{"formula": "amorphous InGaZnO_x (In/Ga/Zn molar ratio 1/1/2)", "case": "In atom (neighbours O at 2.06, 2.08, 2.14 and 2.26 Å; nearest metal Zn at 2.99 Å; 3.03 Å from the defect) with the most spin in its sphere at an O vacancy holding one H (charge 0; as H on metal; the missing O was bonded to 1 In and 2 Zn; nearest metals Zn at 1.8 Å, Zn at 2.2 Å, Zn at 2.8 Å, In at 3.0 Å and Zn at 3.3 Å)", "xc": "DFT-r2SCAN", "remark": "a learned potential made the glass; it may ionize in a larger cell; this form is never the stable one in HSE06", "l = 0 component of the spin population in the atom's PAW augmentation sphere [electrons]": 0.079, "atomic p spin population (PAW sphere) [electrons]": 0.058, "d spin density integrated over the atom's PAW sphere [electrons]": 0.017}